germanium(IV) sulfate (No. 15)
functional: r²SCAN+rVV10
ρ: 3.11 g/cm^3
decomposition energy (negative if stable): 67 meV atom⁻¹
cohesive energy per atom: 4.37 eV/atom
experiment: Ge(SO4)2 (phase not stated): density = 3.92 g/cm³

potassium pentavanadate (No. 157)
functional: r²SCAN+rVV10
ρ: 3.14 g/cm^3
decomposition energy (negative if stable): -8 meV atom⁻¹
cohesive energy per atom: 5.63 eV/atom

HfNb4Mo (No. 51)
functional: DFT (r2SCAN)
ρ: 9.84 g/cm^3
decomposition energy (negative if stable): 36 meV atom⁻¹
cohesive energy per atom: 6.30 eV/atom
density of states at the Fermi level: 1.27 per eV per atom

RbOs2O6 (Fd-3m)
functional: DFT (PBEsol)
ρ: 7.23 g/cm^3
density of states at the Fermi level: 0.29 per eV per atom

BaLa2MnO5 (No. 140)
functional: r²SCAN+U
ρ: 6.45 g/cm^3
decomposition energy (negative if stable): 3 meV atom⁻¹

Mn2FeNiB2 (No. 42)
functional: DFT (r2SCAN)
ρ: 7.61 g/cm^3
decomposition energy (negative if stable): 148 meV atom⁻¹
cohesive energy per atom: 4.91 eV/atom
density of states at the Fermi level: 0.51 per eV per atom

NbNiTe5 (No. 63)
functional: r²SCAN+rVV10
ρ: 7.04 g/cm^3
decomposition energy (negative if stable): -17 meV atom⁻¹
cohesive energy per atom: 3.83 eV/atom
density of states at the Fermi level: 0.27 per eV per atom

Ta8WOsSb2 (No. 25)
functional: r²SCAN+rVV10
ρ: 16.29 g/cm^3
density of states at the Fermi level: 0.606 per eV per atom

ordered In0.2Al0.8N (No. 4)
functional: r²SCAN+rVV10
ρ: 4.33 g/cm^3
decomposition energy (negative if stable): 16 meV atom⁻¹
cohesive energy per atom: 5.52 eV/atom

ScZrRu2 (Fm-3m)
functional: DFT (r2SCAN)
ρ: 8.39 g/cm^3
decomposition energy (negative if stable): -10 meV atom⁻¹
cohesive energy per atom: 6.28 eV/atom
density of states at the Fermi level: 0.39 per eV per atom

Y2ZrN3 (No. 12)
functional: DFT (r2SCAN)
ρ: 6.33 g/cm^3
decomposition energy (negative if stable): 3 meV atom⁻¹
cohesive energy per atom: 6.69 eV/atom
density of states at the Fermi level: 0.18 per eV per atom

molybdic oxide (No. 40)
functional: r²SCAN+U
ρ: 4.59 g/cm^3
decomposition energy (negative if stable): 35 meV atom⁻¹
experiment: MoO3 (Pnma): density = 4.7 g/cm³ (298 K)